DFT results

ZrTi2Ge (space group No. 63) by r2SCAN → electrons per atom (filled shells, Ge 4p) 3.2, band centre from the Fermi level (filled shells, Ge 4p) -2.67 eV
AgUVO6 (space group No. 14) by r2SCAN → electrons per atom (filled shells, V 3d) 2.9, band centre from the valence band top (filled shells, V 3d) -3.88 eV, electrons per atom (filled shells, O 2p) 4.6, band centre from the valence band top (filled shells, O 2p) -2.92 eV
K3NaIrO6 (space group R-3c) by r2SCAN → electrons per atom (filled shells, K 3p) 5.9, band centre from the valence band top (filled shells, K 3p) -12.30 eV, electrons per atom (filled shells, Ir 5d) 5.6, band centre from the valence band top (filled shells, Ir 5d) -6.37 eV, electrons per atom (filled shells, O 2p) 4.9, band centre from the valence band top (filled shells, O 2p) -2.41 eV
BaCuFeCmO5 (space group No. 99) by r2SCAN+U → electrons per atom (filled shells, Cm 6d) 1.2, band centre from the valence band top (filled shells, Cm 6d) -3.95 eV, electrons per atom (filled shells, Cm 5f) 7.1, band centre from the valence band top (filled shells, Cm 5f) -1.33 eV, electrons per atom (filled shells, O 2p) 5.1, band centre from the valence band top (filled shells, O 2p) -3.18 eV
Cs2RbHg2Br7 (space group No. 139) by r2SCAN+rVV10 → electrons per atom (filled shells, Br 4p) 5.6, band centre from the valence band top (filled shells, Br 4p) -1.68 eV
Y6Ge3TeSe2 (space group No. 12) by r2SCAN+rVV10 → electrons per atom (filled shells, Y 4d) 2.0, electrons per atom (filled shells, Ge 4s) 1.4, band centre from the Fermi level (filled shells, Ge 4s) -7.80 eV, electrons per atom (filled shells, Ge 4p) 3.3, band centre from the Fermi level (filled shells, Ge 4p) -1.35 eV, electrons per atom (filled shells, Te 5s) 1.6
Sr3Pd2Sb3 (space group No. 63) by r2SCAN+rVV10 → electrons per atom (filled shells, Pd 4d) 9.5, band centre from the Fermi level (filled shells, Pd 4d) -2.83 eV, electrons per atom (filled shells, Sb 5s) 1.7, band centre from the Fermi level (filled shells, Sb 5s) -9.42 eV, electrons per atom (filled shells, Sb 5p) 4.2, band centre from the Fermi level (filled shells, Sb 5p) -2.57 eV
LaYIr2P2O2 (space group No. 99) by r2SCAN → electrons per atom (filled shells, La 5d) 1.4, band centre from the Fermi level (filled shells, La 5d) -4.75 eV, electrons per atom (filled shells, La 4f) 0.3, band centre from the Fermi level (filled shells, La 4f) -3.71 eV, electrons per atom (filled shells, Y 4d) 1.4, band centre from the Fermi level (filled shells, Y 4d) -4.82 eV
WCoP (space group Pnma) by r2SCAN → electrons per atom (filled shells, W 5d) 5.2, band centre from the Fermi level (filled shells, W 5d) -3.55 eV, electrons per atom (filled shells, Co 3d) 8.0, band centre from the Fermi level (filled shells, Co 3d) -2.57 eV, electrons per atom (filled shells, P 3p) 3.6, band centre from the Fermi level (filled shells, P 3p) -6.32 eV
La2YSe3 (space group No. 70) by r2SCAN+rVV10 → electrons per atom (filled shells, La 5d) 2.2, electrons per atom (filled shells, La 4f) 0.2, band centre from the Fermi level (filled shells, La 4f) -2.24 eV, electrons per atom (filled shells, Y 4d) 2.0, electrons per atom (filled shells, Se 4p) 4.5, band centre from the Fermi level (filled shells, Se 4p) -4.70 eV
C11H12N2O9 (space group P-1) by r2SCAN+rVV10 → electrons per atom (filled shells, C 2p) 2.5, band centre from the valence band top (filled shells, C 2p) -5.27 eV, electrons per atom (filled shells, H 1s) 0.6, band centre from the valence band top (filled shells, H 1s) -5.50 eV, electrons per atom (filled shells, O 2p) 4.4, band centre from the valence band top (filled shells, O 2p) -3.99 eV
YZnGa (space group No. 194) by r2SCAN → electrons per atom (filled shells, Ga 4p) 3.0, band centre from the Fermi level (filled shells, Ga 4p) -2.18 eV
Ba3NCl3 (space group No. 12) by r2SCAN+rVV10 → electrons per atom (filled shells, Ba 5p) 6.0, band centre from the valence band top (filled shells, Ba 5p) -12.56 eV, electrons per atom (filled shells, N 2p) 4.7, band centre from the valence band top (filled shells, N 2p) -0.23 eV, electrons per atom (filled shells, Cl 3p) 5.7, band centre from the valence band top (filled shells, Cl 3p) -4.15 eV
MnFe (space group No. 51) by r2SCAN → electrons per atom (filled shells, Mn 3d) 5.6, band centre from the Fermi level (filled shells, Mn 3d) -3.00 eV, electrons per atom (filled shells, Fe 3d) 6.8, band centre from the Fermi level (filled shells, Fe 3d) -2.68 eV
C7H11N3O4 (space group No. 4) by r2SCAN+rVV10 → electrons per atom (filled shells, C 2p) 2.6, band centre from the valence band top (filled shells, C 2p) -5.06 eV, electrons per atom (filled shells, H 1s) 0.7, band centre from the valence band top (filled shells, H 1s) -5.13 eV, electrons per atom (filled shells, O 2p) 4.5, band centre from the valence band top (filled shells, O 2p) -3.63 eV
In5I5Br (space group No. 12) by r2SCAN+rVV10 → electrons per atom (filled shells, In 5s) 1.8, band centre from the Fermi level (filled shells, In 5s) -3.40 eV, electrons per atom (filled shells, In 5p) 1.1, electrons per atom (filled shells, I 5p) 5.2, band centre from the Fermi level (filled shells, I 5p) -2.81 eV, electrons per atom (filled shells, Br 4p) 5.3
Ba3Rh2Sn2 (space group No. 57) by r2SCAN → electrons per atom (filled shells, Sn 5p) 3.4, band centre from the Fermi level (filled shells, Sn 5p) -1.77 eV
PtGaAl (space group F-43m) by r2SCAN → electrons per atom (filled shells, Pt 5d) 9.0, band centre from the Fermi level (filled shells, Pt 5d) -4.22 eV, electrons per atom (filled shells, Ga 4s) 1.1, band centre from the Fermi level (filled shells, Ga 4s) -6.95 eV, electrons per atom (filled shells, Ga 4p) 2.1, band centre from the Fermi level (filled shells, Ga 4p) -3.83 eV
Ca4TbO(BO3)3 (space group No. 8) by r2SCAN → electrons per atom (filled shells, Tb 5d) 1.2, band centre from the valence band top (filled shells, Tb 5d) -2.32 eV, electrons per atom (filled shells, B 2p) 1.1, band centre from the valence band top (filled shells, B 2p) -4.13 eV, electrons per atom (filled shells, O 2p) 5.1, band centre from the valence band top (filled shells, O 2p) -2.29 eV
FeRh6Ga5 (space group No. 65) by r2SCAN → electrons per atom (filled shells, Fe 3d) 6.4, band centre from the Fermi level (filled shells, Fe 3d) -4.08 eV, electrons per atom (filled shells, Rh 4d) 8.4, band centre from the Fermi level (filled shells, Rh 4d) -3.22 eV, electrons per atom (filled shells, Ga 4s) 1.0, band centre from the Fermi level (filled shells, Ga 4s) -8.23 eV
IrIn6Ge2 (space group No. 189) by r2SCAN → electrons per atom (filled shells, Ir 5d) 8.2, band centre from the Fermi level (filled shells, Ir 5d) -2.70 eV, electrons per atom (filled shells, In 5s) 1.2, band centre from the Fermi level (filled shells, In 5s) -5.10 eV, electrons per atom (filled shells, In 5p) 1.7, band centre from the Fermi level (filled shells, In 5p) -4.20 eV
ScPaTi2O8 (space group No. 82) by r2SCAN → electrons per atom (filled shells, Ti 3d) 2.0, band centre from the valence band top (filled shells, Ti 3d) -3.00 eV, electrons per atom (filled shells, O 2p) 4.8, band centre from the valence band top (filled shells, O 2p) -2.35 eV
LaSc2Pd3 (space group No. 123) by r2SCAN → electrons per atom (filled shells, La 5d) 2.3, band centre from the Fermi level (filled shells, La 5d) -1.88 eV, electrons per atom (filled shells, La 4f) 0.2, band centre from the Fermi level (filled shells, La 4f) -1.68 eV, electrons per atom (filled shells, Sc 3d) 1.7, band centre from the Fermi level (filled shells, Sc 3d) -2.41 eV
BiCdIrO6 (space group P-31c) by r2SCAN → electrons per atom (filled shells, Bi 6s) 1.3, band centre from the valence band top (filled shells, Bi 6s) -8.92 eV, electrons per atom (filled shells, Bi 6p) 1.1, band centre from the valence band top (filled shells, Bi 6p) -4.69 eV, electrons per atom (filled shells, Cd 4d) 9.9, band centre from the valence band top (filled shells, Cd 4d) -6.94 eV